r2SCAN gives cubic Rh2MgSe4 (#227) an energy separation between the two highest valence bands of 0.00 eV.
r2SCAN predicts that cubic RuNaCs2F6 (#225) has a nearest-neighbour Ru–F distance of 2.02 Å, a nearest-neighbour Na–F distance of 2.36 Å and a nearest-neighbour Cs–F distance of 3.10 Å.